compound	system	method	remark	result
α-cristobalite SiO2(101) with 4.9 single silanols per nm²	C atom (in C9H24HfN3; bonded to 3 H and C; one of 3 alike) of the adsorbed product of the step O-H* + Hf(NEtMe)4 → O-Hf(NEtMe)3* + HNEtMe, coverage 0.61 per nm²	r²SCAN on r²SCAN+rVV10 geometries	the product may have lower forms	Bader charge of C (ground state) 0.00 e; Bader charge of C (with the core hole, counting its charge) -1.14 e; adsorbate's gain of Bader electrons with the core hole (which overstates the charge transfer) 0.06; range of the initial-state C 1s shifts over the like atoms (highest less lowest) 0.23 eV
clean Mo(110) surface	C atom (bonded to H, N and 2 C; one of 2 alike) of intact adsorbed SiH3(NiPr2), coverage 0.89 per nm²	r²SCAN on r²SCAN+rVV10 geometries	at best metastable, as a reacted form is lower	Bader charge of C (ground state) 0.38 e; Bader charge of C (with the core hole, counting its charge) -0.74 e; adsorbate's gain of Bader electrons with the core hole (which overstates the charge transfer) 0.55; range of the initial-state C 1s shifts over the like atoms (highest less lowest) 0.09 eV
Si(100)-(2×1):F with F–Si–Si–F dimers	C atom (in C4H10Ga; bonded to 2 H, C and Ga; one of 2 alike) of reacted GaEt3 (split into C4H10FGa (with F from the slab, with no bond to the surface) and C2H5 (on Si)), coverage 0.85 per nm²	r²SCAN on r²SCAN+rVV10 geometries	other products may be lower	Bader charge of C (ground state) -0.34 e; Bader charge of C (with the core hole, counting its charge) -1.19 e; adsorbate's gain of Bader electrons with the core hole (which overstates the charge transfer) 0.11; range of the initial-state C 1s shifts over the like atoms (highest less lowest) 0.12 eV
c-In2O3	point defect C_O, charge +4, atom: C with 2 O at 1.29 to 1.30 Å and 1 In at 2.28 Å, part of the defect	DFT-r2SCAN	metastable, as the same atoms form a lower defect	Bader charge of C (ground state) 1.20 e
clean Rh(111) surface	C atom (bonded to O, and to 3 Rh of the surface) of intact adsorbed CO, coverage 1.01 per nm²	r²SCAN on r²SCAN+rVV10 geometries	-	Bader charge of C (ground state) 0.77 e; Bader charge of C (with the core hole, counting its charge) 0.06 e; adsorbate's gain of Bader electrons with the core hole (which overstates the charge transfer) 1.14
clean (0001) face of Al2O3 in the alpha phase	C atom (bonded to 2 H, C and Al, and to Al of the surface) of intact adsorbed AlEt3, coverage 0.73 per nm²	r²SCAN on r²SCAN+rVV10 geometries	at best metastable, as a reacted form is lower	Bader charge of C (ground state) -0.80 e; Bader charge of C (with the core hole, counting its charge) -1.41 e; adsorbate's gain of Bader electrons with the core hole (which overstates the charge transfer) 0.14
NH2/NH-terminated β-Si3N4(0001) with 6.0 NH2 nm⁻² and 6.0 NH nm⁻²	C atom (in C4H12NSi; bonded to N and 3 C) of the adsorbed product of the step N-H* + SiH2(NHtBu)2 → N-SiH2(NHtBu)* + tBuNH2, coverage 0.67 per nm²	r²SCAN on r²SCAN+rVV10 geometries	the product may have lower forms	Bader charge of C (ground state) 0.42 e; Bader charge of C (with the core hole, counting its charge) -0.71 e; adsorbate's gain of Bader electrons with the core hole (which overstates the charge transfer) 0.10
clean Ir(111) surface	C atom (in C4MoO4; bonded to O and Mo; one of 3 alike) of reacted Mo(CO)6 (split into C4MoO4 (on Ir) and 2 × CO (on Ir)), coverage 0.98 per nm²	r²SCAN on r²SCAN+rVV10 geometries	other products may be lower	Bader charge of C (ground state) 0.89 e; Bader charge of C (with the core hole, counting its charge) 0.27 e; adsorbate's gain of Bader electrons with the core hole (which overstates the charge transfer) 0.91; range of the initial-state C 1s shifts over the like atoms (highest less lowest) 0.31 eV
NiSi(010) (clean surface, Pnma indexing, b = shortest axis)	C atom (bonded to 3 H and C; one of 2 alike) of intact adsorbed iPrOH, coverage 0.89 per nm²	r²SCAN on r²SCAN+rVV10 geometries	the thin slab distorts; the surface is metastable, as it has a lower form; the hole is probably overscreened in this small cell	Bader charge of C (with the core hole, counting its charge) -1.10 e; adsorbate's gain of Bader electrons with the core hole (which overstates the charge transfer) 0.31
bare NiAl(110)	C atom (bonded to H, O and 2 C) of intact adsorbed iPrOH, coverage 1.08 per nm²	r²SCAN on r²SCAN+rVV10 geometries	-	Bader charge of C (ground state) 0.38 e
clean W(110) surface	C atom (in C2H6Al; bonded to 3 H and Al) of the adsorbed product of the step AlMe3 → AlMe2* + Me*, coverage 0.88 per nm²	r²SCAN on r²SCAN+rVV10 geometries	the product may have lower forms	Bader charge of C (ground state) -0.73 e; Bader charge of C (with the core hole, counting its charge) -1.36 e; adsorbate's gain of Bader electrons with the core hole (which overstates the charge transfer) 0.69
clean (110)-oriented RuAl surface	C atom (in C2CoNO3; bonded to O and Co, and to 2 Ru and Al of the surface) of reacted Co(CO)3(NO) (split into C2CoNO3 (on Al and Ru) and CO (on Ru)), coverage 1.00 per nm²	r²SCAN on r²SCAN+rVV10 geometries	other products may be lower	Bader charge of C (ground state) 0.41 e; Bader charge of C (with the core hole, counting its charge) -0.28 e; adsorbate's gain of Bader electrons with the core hole (which overstates the charge transfer) 1.07
TiN(111) covered by 2/3 ML O + 1/3 ML OH, both on the N sites that continue the bulk lattice	C atom (in C2H7N, which has no bond to the surface; bonded to 3 H and N; one of 2 alike) of reacted Sn(NMe2)4 (split into C6H20N3Sn (with H2 from the slab, with no bond to the surface) and C2H7N (with H from the slab, with no bond to the surface)), coverage 1.08 per nm²	r²SCAN on r²SCAN+rVV10 geometries	an idealized termination; other products may be lower	Bader charge of C (ground state) 0.36 e; range of the initial-state C 1s shifts over the like atoms (highest less lowest) 0.34 eV
bare Ru(0001)	C atom (in CH3Zn; bonded to 3 H and Zn) of reacted ZnMe2 (split into CH3Zn (on Ru) and CH3 (on Ru)), coverage 0.99 per nm²	r²SCAN on r²SCAN+rVV10 geometries	other products may be lower	Bader charge of C (ground state) -0.37 e
HfO2(-111) (monoclinic, hydroxylated, 2.3 terminal OH nm⁻² + 2.3 bridging OH nm⁻²)	C atom (bonded to 2 O and C) of intact adsorbed tBuCOOH, coverage 0.76 per nm²	r²SCAN on r²SCAN+rVV10 geometries	at best metastable, as a reacted form is lower; less sure, as electrons probably drifted into a level that the hole pulls down	Bader charge of C (with the core hole, counting its charge) 0.50 e; adsorbate's gain of Bader electrons with the core hole (which overstates the charge transfer) 0.23
gaseous tris(isopropylcyclopentadienyl)lanthanum (La(iPrCp)3)	C atom (bonded to 3 C and La; one of 3 alike), isolated molecule	r²SCAN on r²SCAN+rVV10 geometries	-	Bader charge of C (ground state) -0.12 e; Bader charge of C (with the core hole, counting its charge) -1.25 e; range of the initial-state C 1s shifts over the like atoms (highest less lowest) 0.05 eV